Task: estimate the PET-OMat-S (machine-learned potential) result for CuAl3 in C2/m.
Answer: volume 15.0 Å³ per atom